Ni2PTe2 in P63/mmc, Al substituting for Ni, 1 in 12 / r²SCAN+D3(BJ) / N(E) within ~0.4 eV of EF 0.472 states/eV per atom
C2Ta3 in R-3m, Zr-for-Ta substitution (6-fold site), substitution level 1/21 / DFT-r2SCAN / N(E) within ~0.4 eV of EF 0.301 states/eV per atom
Hf2Zr2NbN5 in I4mm, C substituting for N (next to 4 Hf and 2 Zr), 1 in 25 / HSE12s / N(E) within ~0.4 eV of EF 0.250 states/eV per atom
Rh2Y3 in R-3, neutral interstitial N, 30-site supercell / DFT-PBEsol / N(E) within ~0.4 eV of EF 0.618 states/eV per atom
B4Co2V in Immm / DFT-r2SCAN / N(E) within ~0.4 eV of EF 0.345 states/eV per atom
IrTi2 in I4/mmm, neutral Ir monovacancy, 27-site supercell / DFT-PBEsol / N(E) within ~0.4 eV of EF 0.694 states/eV per atom
TiPtPd in Pnma, Zr substituting for Ti, 1 in 8 / HISS / N(E) within ~0.4 eV of EF 0.387 states/eV per atom
Ca2Pt4CuGe3 in P-4m2, neutral Pt vacancy (site 2 of 3), 30-atom cell / BEEF-vdW / N(E) within ~0.4 eV of EF 0.449 states/eV per atom